{"formula": "monoclinic InGaZnO4", "sg": "P2/m", "case": "pair made of a Sn-for-In substitution and an In-site vacancy, Ga and Zn ordered in rows, charge -1, spin 1/2, on the In site with 6 O at a mean 2.19 Å and the In site with 6 O at a mean 2.19 Å, about C1 symmetry, nucleus: In with 6 O at 2.13 to 2.22 Å, 5.06 Å from the atom with the most spin", "xc": "PBEsol on HSE06 geometries", "remark": "the isotropic part lacks core polarization", "isotropic ¹¹⁵In hyperfine coupling a [MHz]": -6.81, "axial ¹¹⁵In hyperfine coupling b (A∥ = a + 2b) [MHz]": 0.27}
{"formula": "zinc-blende InP", "case": "In-site vacancy, charge -1, spin 1, about C2v symmetry, nucleus: In with 4 P at 2.56 Å, 4.8 Å from the atom with the most spin, mean of 6 alike", "xc": "PBEsol on HSE06 geometries", "remark": "a lower, rearranged state exists; the ground state is unsure; the isotropic part lacks core polarization", "isotropic ¹¹⁵In hyperfine coupling a [MHz]": -7.51, "axial ¹¹⁵In hyperfine coupling b (A∥ = a + 2b) [MHz]": -0.18}
{"formula": "c-In2O3", "case": "Mn-for-In substitution, charge 0, spin 2, on the In site with 6 O at a mean 2.19 Å, about C2 symmetry, nucleus: In with 6 O at 2.10 to 2.23 Å, 3.87 Å from the atom with the most spin, mean of 2 alike", "xc": "DD-PBE0 on HSE06 geometries", "remark": "the isotropic part lacks core polarization", "isotropic ¹¹⁵In hyperfine coupling a [MHz]": 5.33, "axial ¹¹⁵In hyperfine coupling b (A∥ = a + 2b) [MHz]": 0.40}